Computed values

Q: What does r²SCAN give for a neutral arsenic-site vacancy (V_{As}) (site 6 of 6) in InAl5As6 (P1) (supercell size: 24 atoms) (remark: doubtful)?
A: The net magnetic moment of the simulation cell (spin only) is 0.442 μB and the largest on-site spin moment is 0.049 μB.